RPBE//rev-vdW-DF2 run on H2(ads) → 2 H(ads) on acac-covered Rh(111) (1.3 ligands nm⁻²), 1.57 nm² cell, acac: acetylacetonate (remark: the clean surface's cell may differ in width) finished: coverage-induced shift of the transition-state energy from its clean-surface value, both relative to the gas phase = 0.05 eV
HSE06 run on alpha-quartz SiO2 (P3221), Al on Si's site next to As on Si's site, charge -1, spin 1/2, about C1 symmetry, nucleus: O with 1 Si at 1.61 Å and 1 As at 1.85 Å, 1.85 Å from the atom with the most spin (remark: this charge is never the stable one) finished: principal component of A(¹⁷O) with the smallest absolute value = -101 MHz, ¹⁷O HFC principal value Aii (second largest in magnitude) = -101 MHz, ¹⁷O A-tensor eigenvalue of largest magnitude = -212 MHz, core-polarisation term of the isotropic ¹⁷O HFCC = 28.9 MHz
r2SCAN+rVV10 run on wurtzite ZnO with Mg on 16.7% of the cation sites, (0001) film at +3% biaxial strain, one quasi-random Zn40Mg8O48 cell (remark: not checked against measurements) finished: longitudinal wave velocity along the c axis at constant electric displacement = 5.98 km/s
PBEsol run on Gd,F-codoped polar orthorhombic ZrO2 (Pca2₁) with Gd on 3.12% of cation sites and F on 1.56% of anion sites, stress-free, one quasi-random Zr31GdO63F cell, single domain, axis 1 the long one and 3 along the polarization as counted from fluorite (remark: not checked against measurements) finished: stiffness coefficient C44 = 80 GPa, stiffness coefficient C55 = 82 GPa, stiffness coefficient C66 = 117 GPa
LAK on r2SCAN geometries run on non-crystalline Ga-Zn oxide of metal composition Ga:Zn = 1:5, Zn atom (with a share of the trapped electrons; neighbours O at 1.92 and 2.00 Å; nearest metal Ga at 2.34 Å; 4.21 Å from the defect) at an O vacancy holding one H (charge -1; as H on metal; the missing O was bonded to 2 Ga and 1 Zn; nearest metals Ga at 1.7 Å, Zn at 1.8 Å, Ga at 2.5 Å, Zn at 3.1 Å and Zn at 3.3 Å) (remark: such values missed their lab check; a learned potential made the glass; metals trap two of the electrons, and in HSE06 such forms are almost never as stable as charge +1) finished: zinc-67 quadrupolar coupling C_Q = 47.4 MHz, η (EFG) = 0.32
r2SCAN run on Sn_Ti in a-Ti42Si8N50, mean over sites (remark: not checked against measurements; a learned potential made the glass) finished: substitutional energy with respect to bulk tin and bulk titanium = 4.42 eV
harmonic transition-state theory on r2SCAN+rVV10//rev-vdW-DF2 run on TiI2* dissociation to TiI* + I* on the (110) face of the γ phase of TiAl, Al-terminated (remark: the same calculation in rev-vdW-DF2 missed its lab check on barriers; the energy of spin polarization is rev-vdW-DF2's; the slab's lower magnetic state isn't used) finished: log10(kf/s⁻¹) at 200 °C = 3.5, log10(kf/s⁻¹) at 300 °C = 5.0, log10(kf/s⁻¹) at 400 °C = 6.1, log10 kb (s⁻¹ per site, unit coverages) at 300 °C = 11.4
r2SCAN run on beta-SiC, Mn replacing Si, in its lowest form at each charge (remark: not checked against measurements) finished: isotropic elastic dipole in charge state +1 with the Fermi level at the VBM (positive for lattice expansion) = 1.4 eV
harmonic transition-state theory on r2SCAN+rVV10//rev-vdW-DF2 run on the reaction Mo((CH3)3CN)2(N(CH3)2)(NH2)* → Mo((CH3)3CN)2(NH2)* + N(CH3)2* on Mo/N-terminated β-Mo2N(001) (remark: the same calculation in rev-vdW-DF2 missed its lab check on barriers; the program warned about an electronic state) finished: log10(kf/s⁻¹) at 200 °C = 0.1, log10(kf/s⁻¹) at 300 °C = 2.5, log10(kf/s⁻¹) at 400 °C = 4.2, log10 kb (s⁻¹ per site, unit coverages) at 300 °C = 7.6
r2SCAN+rVV10 run on Al2O3(0001) (α phase, bare surface), reaction Al* + WCl6(g) → [1 W in Al's place, with 3 Cl adsorbed]* + AlCl3(g) at a top Al atom (originally bonded to 3 O), 1.37 nm² cell (remark: not checked against measurements; the new atom lies far from the old one's site) finished: calculated reaction energy of the conversion reaction = -3.39 eV
HSE06 ΔSCF on r2SCAN geometries run on tetragonal rutile SnO2, Ga replacing Sn paired with H in an interstitial position, charge 0, atom: O with 1 Ga at 2.02 Å and 2 Sn at 2.05 to 2.06 Å, 2.0 Å from the defect (remark: such values missed their lab check) finished: O 1s core-level shift relative to the perfect crystal = -0.40 eV
r2SCAN ΔSCF on HSE06 geometries run on SiO2 on Si3N4 (model 2), Si atom (bonded to 3 N at 1.71 to 1.75 Å and 1 Si at 2.33 Å; 0.0 Å from the defect's centre; 5.4 Å into the amorphous Si3N4 from the interface) at a Si dangling bond (backed by three N) (charge -1; 5.4 Å into the amorphous Si3N4 from the interface) in a stack (remark: atoms' shifts narrowly missed their lab check; one small model of the interface; the defect has rebonded away from its first site; the frozen core made Si's shifts 12% too large in test molecules; not converged with the cell's size) finished: core-level shift (CLS) of Si 2p from its mean binding energy inside the pristine (defect-free) amorphous Si3N4 = -1.19 eV
ωB97M-V//r2SCAN+rVV10 run on atomic O adsorbed on Ge(110), with one H on each top Ge atom, coverage 0.74 per nm², reacted: OH (with H from the surface, on Ge) (remark: not checked against measurements; other products may be lower) finished: adsorption energy of the reacted state relative to the gas-phase molecule (negative if exothermic) = -5.30 eV
ωB97M-V//ωB97X-D3(BJ) run on gaseous Cu(OAc), name: (acetato)copper finished: O 2p weight in the hole orbital created by vertical ionization = 54 %, Cu 3d weight in the hole orbital created by vertical ionization = 42 %, rms radius of the hole orbital for vertical ionization = 1.5 angstrom
transition-state theory on optB88-vdW//r2SCAN+rVV10 run on bare (110) face of NiAl, reaction Hf(NMe2)4 → C8H23HfN4* + H* (by C-H scission; Hf(NMe2)4 = tetrakis(dimethylamido)hafnium) at a full inhibitor layer of aniline (bound by aniline → C6H6N* + ½ H2; 4.3 per nm²), less one molecule per cell,, 0.92 nm² cell, gas at 10 Pa (remark: not checked against measurements; a product has no bond to the surface, and might desorb; with estimated vibrations) finished: log10 of the rate constant of the reverse reaction in s⁻¹ at 250 °C = 6.3
RPBE run on Σ31 (7-32)[11-2] symmetric tilt grain boundary in bcc W (remark: not checked against measurements) finished: work of separation into two free surfaces = 4.53 J/m²
r2SCAN-D4//ωB97X-D3(BJ) run on vapor-phase elimination of atomic F from PFBr to give PBr (remark: not checked against measurements) finished: bond dissociation energy (BDE) at 0 K = 4.78 eV
r2SCAN run on B4 ZnO, interstitial O, charge 0, C1 but nearly Cs symmetry, local vibrational mode: the 4th highest of 4, in a phonon gap finished: vibration angle of the defect's O atom with respect to the c-axis = 71 °
r2SCAN run on low-density a-InGaZnO4 model with ρ = 5.53 g·cm⁻³, O atom (bonded to 2 In, 1 Ga and 1 Zn; 3.98 Å from the defect) at interstitial H (charge -1; as a hydroxyl; nearest metals In at 2.6 Å, Ga at 2.6 Å, Ga at 3.1 Å, In at 3.3 Å and Ga at 3.4 Å) (remark: not checked against measurements; a learned potential made the glass; metals trap two of the electrons, and in HSE06 such forms are almost never as stable as charge +1; without the cell's charged background, about 0.2 eV higher per unit of positive charge; with the core hole its sign may differ) finished: O 1s binding energy shift without final-state effects, relative to the O average in the defect-free film = 0.18 eV, defect-induced initial-state shift in the O 1s binding energy of the same atom = -0.09 eV
rev-vdW-DF2 run on SiOC(CH3)(CHC(CH3)(O)) adsorbed on Si-terminated MnP-type RhSi(011) (axes b < a < c) finished: net adsorbate charge (Bader partitioning of the electron density) = -0.67 e, adsorption-induced work function shift Δφ for a surface area of 1.58 nm² per adsorbate = -0.19 eV, highest-frequency harmonic mode of the adsorbate = 3058 1/cm
harmonic transition-state theory on optB88-vdW//rev-vdW-DF2 run on H-transfer step from adsorbed CH3CH2CH3 to the Ru(0001) surface, CH3CH2CH3* → CH3CH2CH2* + H* (remark: the same calculation in rev-vdW-DF2 missed its lab check on barriers) finished: log10(kf/s⁻¹) at 200 °C = 5.7, log10(kf/s⁻¹) at 300 °C = 6.8, log10(kf/s⁻¹) at 400 °C = 7.7, log10 kb (s⁻¹ per site, unit coverages) at 300 °C = 6.7, log₁₀ of the surface reaction probability per collision from the gas phase at 300 °C = -4.3
PBEsol run on BaZrO3 with the perovskite structure, (001) film at -3% biaxial strain, space group I4/mcm, pseudocubic axes a ≤ b (remark: the same calculation in r2SCAN+rVV10 missed its lab check; r2SCAN+rVV10 missed a lab check of how strain shifts anatase's soft mode) finished: soft-mode frequency along the a axis = 138 1/cm, polar soft-mode frequency ωSM along b = 138 1/cm, c-axis soft-mode frequency = 129 1/cm, Δε_soft/ε_ion along a = 0.27, relative weight of the soft mode in the phonon part of the permittivity (E ∥ b) = 0.27, soft-mode dielectric strength normalised to the sum over all polar phonons (E ∥ c) = 0.98
binary-encounter-Bethe (BEB) theory on Hartree-Fock orbitals with an ωB97M-V threshold run on gaseous CHF=CF, name: 1,2-difluorovinyl radical finished: peak electron-impact TICS = 5.35 Å²
r2SCAN+rVV10 run on free-standing (110) slab of polar orthorhombic (Pca21) HfO2 with 8 cation layers, polar axis c, with 3 × (O added as a peroxide) on each face per 36 Å² cell (remark: not checked against measurements) finished: average Bader charge on the cations of cation plane 7, counting from the surface of higher vacuum energy = 2.65 e, average Bader charge on the cations of cation plane 8, counting from the surface of higher vacuum energy = 2.60 e